Calculated properties

r²SCAN run on Hf1 S5 Sc2 (Cmcm) finished: E above hull = 76 meV per atom, atomisation energy per atom = 5.62 eV/atom, ρ = 3.76 g/cm3, formation enthalpy with spin-orbit coupling = -1.972 eV/atom
r2SCAN+U run on Cu5F8 (C2/m) finished: closest Cu–F contact distance = 1.91 Å